cubic CsPbCl3 (Pm-3m) / r²SCAN+rVV10 / electron density of states mass: 0.93 m_e / effective density of conduction states at 300 K: 2.3e+19 per cm³ / distance to the next conduction band: 0.00 eV / hole mass: 0.21 m_e / hole density of states mass: 0.20 m_e / effective density of valence states at 300 K: 2.3e+18 per cm³